WC predicts that GaBN2 (space group P-4m2) (remark: doubtful: it includes the strain energy of another functional's geometry) has an E_mix (ref. BN and GaN, both F-43m) of 330.9 meV atom⁻¹.